H interstitial near the interface between HfO₂ and In-terminated InAs(001) (7.1 Å into the InAs from interface 2, the lower cation-terminated (001) face of InAs against HfO2, bonded to 1 As at charge +1, bonded to 1 In at charge -1) was studied in HSE06 hybrid DFT (remark: one site in one model; this method missed its lab check), where its isotropic In-115 hyperfine coupling of the atom with the most spin (charge state 0) equals 3353.9 MHz.
Within RPBE//rev-vdW-DF2, the reaction Ti(HN(CH3)2)(N(CH3)2)2CpN* → Ti(N(CH3)2)2CpN* + HN(CH3)2* on N/Ti-terminated TiN(100) (remark: this method puts whole depositions too far uphill) is found to have a reaction energy (each species adsorbed separately) of -0.36 eV.
Within ωB97M-V with measured sublimation enthalpies, the reaction Ir(CH2CHCH2)(CO)3(g) + 7 H2O2(g) → Ir(s) + 3 CO2(g) + 3 CO(g) + 3/2 H2(g) + 8 H2O(g) (remark: this method missed its lab check) is found to have a reaction enthalpy at 298 K of -21.74 eV.
A Ga atom (bonded to 4 O at 1.82 to 1.89 Å) (the 3rd highest in coupling of 4 such) in amorphous In-Ga mixed oxide with a molar In-to-Ga ratio of 1:5 (defect-free, quenched sample 4) was studied in r2SCAN meta-GGA (remark: such values missed their lab check; a learned potential made the glass; the sign means little, as η is near 1), where its quadrupole coupling C_Q of ⁷¹Ga equals 13.6 MHz and its field-gradient asymmetry η equals 0.95.